DFT results

Q: What does optB86b-vdW give for orthorhombic tungsten molybdenum nitride WMoN2 in Pmm2 (biaxially strained by -3% in the (100) plane, cell otherwise fixed)?
A: The density of states within about 0.2 eV of the Fermi level is 0.490 states/eV per atom, the energy relative to the unstrained cell is 58.00 meV/atom and the mean in-plane stress, positive in tension is -32.62 GPa.

Task: estimate the DFT (r2SCAN) result for cubic neodymium hexaboride in Pm-3m.
Answer: calculated band gap 0.0 eV

Q: What does SevenNet-0 (machine-learned potential) give for a two-dimensional structure of gallium selenide?
A: The mean in-plane Young's modulus of the sheet is 51.82 N/m.

Q: What does DFT (r2SCAN) give for CuAu-I ordered GaInAs2 in P-4m2 (+1% biaxial strain in the (001) plane, other dimensions held)?
A: The energy relative to the unstrained cell is 2.109 meV/atom and the mean in-plane stress, positive in tension is 1.377 GPa.